Computed values

We ran rev-vdW-DF2 on tetragonal Ti$_4$LaCa$_2$NaO$_{12}$ (P$\bar{4}$2m, no. 111) (biaxially strained by +1.6% in the (100) plane) and found that its CBM effective mass is 0.70 m_0.

When orthorhombic Ta$_3$N$_5$ (Imm2, no. 44) ((001)-plane biaxial strain: +3%, cell clamped out of plane) is calculated with LDA, the CBM effective mass is 0.45 m_0.